Computed values

1. YIr2Al3 (space group P6/mmm): r²SCAN phonon-limited in-plane resistivity ρab at 300 K 42.05 micro-ohm cm, phonon-limited resistivity along the c axis at 300 K 11.09 micro-ohm cm, electron-phonon coupling constant λ 0.677, electronic mean free path ℓ at 300 K 7.049 nm